Calculated properties

- CaY3Pt4 (I4/mmm): r²SCAN states at the Fermi level 0.45 per eV per atom
- MnCr2GeTe6 (R3): r2SCAN+rVV10 states at the Fermi level 0.29 per eV per atom
- YAg6Zn6 (Immm): r²SCAN states at the Fermi level 0.35 per eV per atom
- NbPd6Sb (P4/mmm): r²SCAN states at the Fermi level 0.60 per eV per atom
- V2CrMn3 (P4/mmm): r²SCAN states at the Fermi level 0.33 per eV per atom
- La3FeC4 (C2/m): r²SCAN states at the Fermi level 0.31 per eV per atom
- Nb2MoRh9 (P4/mmm): r²SCAN states at the Fermi level 0.54 per eV per atom
- MgOs3B4 (Cmcm): r²SCAN states at the Fermi level 0.29 per eV per atom